| Formula | Space group | System | Method | Remark | Result |
|---|---|---|---|---|---|
| RuPb2 | I4/mcm, #140 | - | r²SCAN+SOC | - | electronic DOS in a window of about ±0.2 eV centered on the Fermi energy 0.829 states/eV per atom |
| Cd2SiTe4 | I-42m, #121 | - | GAM | - | lowest optical-branch frequency at the BZ center (negative for an imaginary mode) 39.78 cm⁻¹; average high-frequency dielectric constant 7.930; static refractive index n(0) averaged over directions 2.816; linear birefringence (e-ray index minus o-ray index) 0.031 |
| ordered Sn0.25Ge1.75C | P3m1, #156 | - | PET-MAD-S 1.6 (machine-learned potential) | - | ΔE_f 0.59 eV atom⁻¹ |
| RuRhSn4 | I422, #97 | - | DFT (r2SCAN) | - | frequency of the highest optical mode at Γ in the computed cell 230.7 cm⁻¹ |
| ZrNi4Cu | F-43m, #216 | - | MACE-MPA-0 (machine-learned potential) | - | compression modulus 182 GPa |
| NiPtPd8Bi2 | C2/m, #12 | at a pressure of 4.5 GPa | DFT (r2SCAN) | - | electronic DOS in a window of about ±0.4 eV centered on the Fermi energy 0.792 states/eV per atom |
| 3R-tantalum(IV) selenide | - | - | HSE06+D3(BJ) | without LO-TO splitting | maximum zone-center phonon frequency (no LO-TO splitting) 268 cm⁻¹ |
| Cu4As | I4/m | -2.4% uniaxial strain along [110] | r²SCAN+D3(BJ) | - | mean atomic volume 12.1 Å³ per atom |
| Ru2TiMoSi4 | Pm, #6 | - | DFT (r2SCAN) | - | ΔE_f -0.46 eV atom⁻¹ |
| CdMnSn | P4/nmm, #129 | - | hybrid DFT (HSE06) | not the ground state | electronic DOS in a window of about ±0.4 eV centered on the Fermi energy 0.405 states/eV per atom; max. atomic spin moment m_s 4.355 μ_B |
| CsKNa3H5 | Cm, #8 | - | DFT (PBEsol) | - | harmonic mean of the directional hole effective masses 1.218 m_0; frequency of the highest optical mode at Γ in the computed cell 829.4 cm⁻¹ |
| Li2TlAsI6 | R-3 | +2% uniaxial strain along [0001], other dimensions held | r²SCAN+SOC | - | calculated band gap E_g 1.84 eV |
| α-sodium ferrite | - | - | hybrid DFT (HSE06) | not the ground state | calculated band gap E_g 2.77 eV |
| In4AlPAs4 | Imm2 | at 1.5 GPa | DFT (r2SCAN) | - | calculated minimum direct band gap 0.782 eV |
| W2TaAl | P4_2/mmc, #131 | - | PET-OMAD-S (machine-learned potential) | - | compression modulus 219 GPa |
| Sc4Au3Tl | R-3m, #166 | at a pressure of 3 GPa | HISS | without LO-TO splitting | maximum zone-center phonon frequency (no LO-TO splitting) 230 cm⁻¹ |